{"compound": "orthorhombic Ca2Pd3Ge2", "space_group": "Pmma", "method": "r²SCAN", "bare plasma frequency ωpl [eV]": 3.13, "root-mean-square Fermi velocity [×10⁵ m/s]": 4.27, "ρ0λ product [×10⁻¹⁶ Ω m²]": 23.1, "ωp,min [eV]": 1.58, "largest principal plasma frequency [eV]": 4.35, "resistivity–mean free path product along the best axis [×10⁻¹⁶ Ω m²]": 13.5}
{"compound": "Au4InSn3", "space_group": "P2/c", "method": "r²SCAN", "bare plasma frequency ωpl [eV]": 8.06, "root-mean-square Fermi velocity [×10⁵ m/s]": 11.7, "ρ0λ product [×10⁻¹⁶ Ω m²]": 9.43, "ωp,min [eV]": 7.99, "largest principal plasma frequency [eV]": 8.13, "resistivity–mean free path product along the best axis [×10⁻¹⁶ Ω m²]": 9.16}
{"compound": "tetragonal Ba2CoRuO6", "space_group": "I4/mmm", "method": "r2SCAN+U", "bare plasma frequency ωpl [eV]": 1.42, "root-mean-square Fermi velocity [×10⁵ m/s]": 1.73, "ρ0λ product [×10⁻¹⁶ Ω m²]": 45.3, "ωp,min [eV]": 0.99, "largest principal plasma frequency [eV]": 2.03, "resistivity–mean free path product along the best axis [×10⁻¹⁶ Ω m²]": 27.6}
{"compound": "TaNb3Se2", "space_group": "C2/m", "method": "r²SCAN", "bare plasma frequency ωpl [eV]": 2.45, "root-mean-square Fermi velocity [×10⁵ m/s]": 2.99, "ρ0λ product [×10⁻¹⁶ Ω m²]": 26.6, "ωp,min [eV]": 2.12, "largest principal plasma frequency [eV]": 2.82, "resistivity–mean free path product along the best axis [×10⁻¹⁶ Ω m²]": 21.2}
{"compound": "Y6RhTe5", "space_group": "C2/m", "method": "r2SCAN+rVV10", "bare plasma frequency ωpl [eV]": 1.43, "root-mean-square Fermi velocity [×10⁵ m/s]": 2.21, "ρ0λ product [×10⁻¹⁶ Ω m²]": 57.4, "ωp,min [eV]": 1.23, "largest principal plasma frequency [eV]": 1.59, "resistivity–mean free path product along the best axis [×10⁻¹⁶ Ω m²]": 50.6}
{"compound": "tetragonal Ca5Pt2Bi", "space_group": "I4/mcm", "method": "r²SCAN", "bare plasma frequency ωpl [eV]": 2.22, "root-mean-square Fermi velocity [×10⁵ m/s]": 2.93, "ρ0λ product [×10⁻¹⁶ Ω m²]": 31.4, "ωp,min [eV]": 1.82, "largest principal plasma frequency [eV]": 2.40, "resistivity–mean free path product along the best axis [×10⁻¹⁶ Ω m²]": 27.3}
{"compound": "hexagonal LaAl3Ge2", "space_group": "P63/mmc", "method": "r²SCAN", "bare plasma frequency ωpl [eV]": 5.51, "root-mean-square Fermi velocity [×10⁵ m/s]": 7.86, "ρ0λ product [×10⁻¹⁶ Ω m²]": 13.6, "ωp,min [eV]": 4.19, "largest principal plasma frequency [eV]": 6.07, "resistivity–mean free path product along the best axis [×10⁻¹⁶ Ω m²]": 11.5}
{"compound": "monoclinic Ag4Al3", "space_group": "C2/m", "method": "r²SCAN", "bare plasma frequency ωpl [eV]": 6.45, "root-mean-square Fermi velocity [×10⁵ m/s]": 9.70, "ρ0λ product [×10⁻¹⁶ Ω m²]": 12.2, "ωp,min [eV]": 5.90, "largest principal plasma frequency [eV]": 6.86, "resistivity–mean free path product along the best axis [×10⁻¹⁶ Ω m²]": 10.8}
{"compound": "hexagonal LiCaGa4", "space_group": "P-6m2", "method": "r²SCAN", "bare plasma frequency ωpl [eV]": 4.70, "root-mean-square Fermi velocity [×10⁵ m/s]": 6.63, "ρ0λ product [×10⁻¹⁶ Ω m²]": 15.8, "ωp,min [eV]": 4.17, "largest principal plasma frequency [eV]": 5.62, "resistivity–mean free path product along the best axis [×10⁻¹⁶ Ω m²]": 11.8}
{"compound": "monoclinic LaRhGe", "space_group": "P21/c", "method": "r²SCAN", "bare plasma frequency ωpl [eV]": 2.68, "root-mean-square Fermi velocity [×10⁵ m/s]": 2.83, "ρ0λ product [×10⁻¹⁶ Ω m²]": 21.2, "ωp,min [eV]": 2.23, "largest principal plasma frequency [eV]": 3.14, "resistivity–mean free path product along the best axis [×10⁻¹⁶ Ω m²]": 15.3}
{"compound": "PdAu4", "space_group": "C2/m", "method": "r²SCAN", "bare plasma frequency ωpl [eV]": 7.29, "root-mean-square Fermi velocity [×10⁵ m/s]": 11.4, "ρ0λ product [×10⁻¹⁶ Ω m²]": 10.7, "ωp,min [eV]": 6.81, "largest principal plasma frequency [eV]": 7.58, "resistivity–mean free path product along the best axis [×10⁻¹⁶ Ω m²]": 9.86}
{"compound": "Zr5RuRh2", "space_group": "Pbam", "method": "r²SCAN", "bare plasma frequency ωpl [eV]": 3.13, "root-mean-square Fermi velocity [×10⁵ m/s]": 2.86, "ρ0λ product [×10⁻¹⁶ Ω m²]": 15.8, "ωp,min [eV]": 2.32, "largest principal plasma frequency [eV]": 3.58, "resistivity–mean free path product along the best axis [×10⁻¹⁶ Ω m²]": 12.7}
{"compound": "hexagonal Hf3Zr3GeSb2", "space_group": "P-62m", "method": "r²SCAN", "bare plasma frequency ωpl [eV]": 1.78, "root-mean-square Fermi velocity [×10⁵ m/s]": 2.83, "ρ0λ product [×10⁻¹⁶ Ω m²]": 48.1, "ωp,min [eV]": 1.74, "largest principal plasma frequency [eV]": 1.86, "resistivity–mean free path product along the best axis [×10⁻¹⁶ Ω m²]": 45.0}
{"compound": "hexagonal CrPdP", "space_group": "P-62m", "method": "r²SCAN", "bare plasma frequency ωpl [eV]": 2.40, "root-mean-square Fermi velocity [×10⁵ m/s]": 4.08, "ρ0λ product [×10⁻¹⁶ Ω m²]": 40.8, "ωp,min [eV]": 2.15, "largest principal plasma frequency [eV]": 2.84, "resistivity–mean free path product along the best axis [×10⁻¹⁶ Ω m²]": 30.1}
{"compound": "monoclinic MoRu5", "space_group": "Cm", "method": "r²SCAN", "bare plasma frequency ωpl [eV]": 6.46, "root-mean-square Fermi velocity [×10⁵ m/s]": 5.22, "ρ0λ product [×10⁻¹⁶ Ω m²]": 6.56, "ωp,min [eV]": 5.39, "largest principal plasma frequency [eV]": 6.93, "resistivity–mean free path product along the best axis [×10⁻¹⁶ Ω m²]": 5.48}
{"compound": "tetragonal Rh4Ga3Si", "space_group": "I4/mmm", "method": "r²SCAN", "bare plasma frequency ωpl [eV]": 5.84, "root-mean-square Fermi velocity [×10⁵ m/s]": 7.75, "ρ0λ product [×10⁻¹⁶ Ω m²]": 12.0, "ωp,min [eV]": 5.04, "largest principal plasma frequency [eV]": 7.18, "resistivity–mean free path product along the best axis [×10⁻¹⁶ Ω m²]": 7.91}
{"compound": "orthorhombic Zr2VCo2", "space_group": "Immm", "method": "r²SCAN", "bare plasma frequency ωpl [eV]": 3.57, "root-mean-square Fermi velocity [×10⁵ m/s]": 2.92, "ρ0λ product [×10⁻¹⁶ Ω m²]": 12.1, "ωp,min [eV]": 3.27, "largest principal plasma frequency [eV]": 3.88, "resistivity–mean free path product along the best axis [×10⁻¹⁶ Ω m²]": 10.7}
{"compound": "orthorhombic La3RuSn2", "space_group": "Pnma", "method": "r²SCAN", "bare plasma frequency ωpl [eV]": 1.69, "root-mean-square Fermi velocity [×10⁵ m/s]": 2.12, "ρ0λ product [×10⁻¹⁶ Ω m²]": 39.9, "ωp,min [eV]": 1.09, "largest principal plasma frequency [eV]": 2.41, "resistivity–mean free path product along the best axis [×10⁻¹⁶ Ω m²]": 20.6}
{"compound": "BaGeSi", "space_group": "Pmmm", "method": "r²SCAN", "bare plasma frequency ωpl [eV]": 3.43, "root-mean-square Fermi velocity [×10⁵ m/s]": 6.07, "ρ0λ product [×10⁻¹⁶ Ω m²]": 26.5, "ωp,min [eV]": 2.52, "largest principal plasma frequency [eV]": 4.01, "resistivity–mean free path product along the best axis [×10⁻¹⁶ Ω m²]": 18.9}
{"compound": "hexagonal VCo7", "space_group": "P-6m2", "method": "r²SCAN", "bare plasma frequency ωpl [eV]": 4.42, "root-mean-square Fermi velocity [×10⁵ m/s]": 3.16, "ρ0λ product [×10⁻¹⁶ Ω m²]": 8.98, "ωp,min [eV]": 3.88, "largest principal plasma frequency [eV]": 5.34, "resistivity–mean free path product along the best axis [×10⁻¹⁶ Ω m²]": 5.91}
{"compound": "monoclinic Sc2Pt2Sn", "space_group": "C2/c", "method": "r²SCAN", "bare plasma frequency ωpl [eV]": 2.70, "root-mean-square Fermi velocity [×10⁵ m/s]": 3.30, "ρ0λ product [×10⁻¹⁶ Ω m²]": 24.3, "ωp,min [eV]": 1.97, "largest principal plasma frequency [eV]": 3.22, "resistivity–mean free path product along the best axis [×10⁻¹⁶ Ω m²]": 18.4}
{"compound": "rhombohedral SrPtGe2", "space_group": "R-3m", "method": "r²SCAN", "bare plasma frequency ωpl [eV]": 4.67, "root-mean-square Fermi velocity [×10⁵ m/s]": 7.76, "ρ0λ product [×10⁻¹⁶ Ω m²]": 18.0, "ωp,min [eV]": 3.50, "largest principal plasma frequency [eV]": 5.16, "resistivity–mean free path product along the best axis [×10⁻¹⁶ Ω m²]": 14.8}
{"compound": "VMo11", "space_group": "Immm", "method": "r²SCAN", "bare plasma frequency ωpl [eV]": 6.83, "root-mean-square Fermi velocity [×10⁵ m/s]": 7.33, "ρ0λ product [×10⁻¹⁶ Ω m²]": 8.44, "ωp,min [eV]": 6.59, "largest principal plasma frequency [eV]": 6.99, "resistivity–mean free path product along the best axis [×10⁻¹⁶ Ω m²]": 8.12}
{"compound": "orthorhombic Ca2RuGa2", "space_group": "Immm", "method": "r²SCAN", "bare plasma frequency ωpl [eV]": 4.18, "root-mean-square Fermi velocity [×10⁵ m/s]": 5.37, "ρ0λ product [×10⁻¹⁶ Ω m²]": 16.6, "ωp,min [eV]": 2.68, "largest principal plasma frequency [eV]": 5.93, "resistivity–mean free path product along the best axis [×10⁻¹⁶ Ω m²]": 9.11}